hcp Al
functional: DFT-r2SCAN
remark: doubtful
density of states within about 0.4 eV of the Fermi level: 0.339 states/eV per atom

TaMoS$_4$ in P-6m2, P$_{S}$ defect (next to 3 Mo), 1-in-16 replacement
functional: DFT (LDA)
remark: doubtful
density of states within about 0.4 eV of the Fermi level: 0.436 states/eV per atom

ordered WGe$_{0.4}$Si$_{1.6}$ in I4mm, Nb$_{W}$ defect (site 5 of 5), Nb doping level: 20%
functional: PW91
density of states within about 0.4 eV of the Fermi level: 0.197 states/eV per atom

CsCl-type LaZn, Cu$_{Zn}$ defect, 1-in-16 replacement
functional: vdW-DF2
density of states within about 0.4 eV of the Fermi level: 0.956 states/eV per atom

HfReSi in P-62m, Ga substituting for Si (9-fold site), 16.7% Ga
functional: DFT (LDA)
density of states within about 0.4 eV of the Fermi level: 0.418 states/eV per atom

AgCuAl2 in P4mm, Li substituting for Ag, 25% Li
functional: rev-vdW-DF2
density of states within about 0.4 eV of the Fermi level: 0.341 states/eV per atom

pyrite-type SiAs$_2$
functional: DFT-PBEsol
density of states within about 0.4 eV of the Fermi level: 0.207 states/eV per atom

Hf2InC MAX phase in P63/mmc, under +1.5% of biaxial strain in the (0001) plane (on the ordered crystal's own axes)
functional: PW91
density of states within about 0.4 eV of the Fermi level: 0.285 states/eV per atom

PtSeTe in P3m1, P$_{Se}$ defect, P doping level: 16.7%
functional: PBE+D3(BJ)
density of states within about 0.4 eV of the Fermi level: 0.295 states/eV per atom

Sr$_2$TiNbO$_6$ in I4/m, K$_{Sr}$ defect, 1-in-6 replacement
functional: SCAN
density of states within about 0.4 eV of the Fermi level: 0.188 states/eV per atom

CuAgAs2Te2 in Pmn21, no. 31, bromine at the tellurium position (BrTe) (next to 3 Ag and 1 As), 1/8 substitution
functional: DFT-PBE
density of states within about 0.4 eV of the Fermi level: 0.303 states/eV per atom

LiTi$_3$S$_6$ in P-3m1
functional: GFN1-xTB (tight binding)
remark: doubtful: it relaxed to a cell whose proportions differ from the given one's by over 8%
density of states within about 0.4 eV of the Fermi level: 0.818 states/eV per atom

ordered NbS$_{1.25}$Se$_{0.75}$ in P3m1, Cl$_{S}$ defect (site 4 of 5), Cl doping level: 20%
functional: PBE+D3(BJ)
remark: doubtful: the average over energy may be far from the value at the Fermi level itself, and can even change the other way
density of states within about 0.4 eV of the Fermi level: 0.543 states/eV per atom

ZrMoN$_2$ in P-6m2, W$_{Mo}$ defect, W doping level: 12.5%
functional: DFT-r2SCAN
density of states within about 0.4 eV of the Fermi level: 0.389 states/eV per atom

Cr$_4$MoW$_3$N$_8$ in P-3m1
functional: DFT-PBEsol
remark: doubtful
density of states within about 0.4 eV of the Fermi level: 0.642 states/eV per atom

ordered Hf$_{0.5}$Zr$_{0.5}$N in C2/m, C$_{N}$ defect (next to 2 Hf and 4 Zr), C doping level: 25%
functional: LAK
density of states within about 0.4 eV of the Fermi level: 0.264 states/eV per atom

ordered Zr$_{0.5}$Ti$_{0.5}$Re$_2$ in P6$_3$mc
functional: DFT (LDA)
density of states within about 0.4 eV of the Fermi level: 1.057 states/eV per atom

HfZr$_2$MoB$_8$ in Pmmm
functional: DFT-r2SCAN
density of states within about 0.4 eV of the Fermi level: 0.241 states/eV per atom

AuAg$_3$ in P6$_3$/mmc
functional: DFT-PBE
remark: doubtful
density of states within about 0.4 eV of the Fermi level: 0.233 states/eV per atom

ZrHfCN in R3m
functional: DFT-PBEsol
density of states within about 0.4 eV of the Fermi level: 0.236 states/eV per atom

Zr$_3$C$_2$N in P-31m, S$_{C}$ defect (site 1 of 3), 1-in-12 replacement
functional: vdW-DF-C09
density of states within about 0.4 eV of the Fermi level: 0.344 states/eV per atom

WCr$_2$P$_3$ in P-6m2, neutral P$_{Cr}$ defect, periodic cell with 24 atoms
functional: DFT-PBEsol
density of states within about 0.4 eV of the Fermi level: 0.520 states/eV per atom

ordered Ta$_{0.25}$Nb$_{0.75}$P in Pmm2, Hf$_{Nb}$ defect (site 3 of 3), doped at 1 in 12, biaxially strained by -1.2% in the (010) plane (tetragonal {100})
functional: DFT-PBEsol
remark: doubtful: the average over energy may be far from the value at the Fermi level itself, and can even change the other way
density of states within about 0.4 eV of the Fermi level: 0.334 states/eV per atom

Sn$_2$CGe in Cm, B$_{Sn}$ defect (next to 1 C), 1-in-18 replacement
functional: DFT-r2SCAN
density of states within about 0.4 eV of the Fermi level: 0.094 states/eV per atom